Calculated properties

crystal, system, functional, remark, Arrhenius Ea for molecular desorption at 250 °C [eV], "log₁₀ of the Arrhenius prefactor for desorption of the intact molecule, in s⁻¹, at 250 °C", decadic logarithm of the molecular desorption rate constant in s⁻¹ at 150 °C, decadic logarithm of the molecular desorption rate constant in s⁻¹ at 250 °C, decadic logarithm of the molecular desorption rate constant in s⁻¹ at 350 °C
OH-terminated amorphous SiO2 (4.1 OH nm⁻²), "HfCl4 adsorbed on a full inhibitor layer of 2,2,6,6-tetramethyl-3,5-heptanedione (enol) (bound by Hthd + OH* → C11H19O2* + H2O; 1.4 per nm²), 1.45 nm² surface unit cell", transition-state theory on r2SCAN+rVV10, not checked against measurements; one patch of a glass that a learned potential made; the reference layer relaxed to a lower form; the slab has a lower form; with estimated vibrations, 1.01, 18.2, 6.1, 8.4, 10.0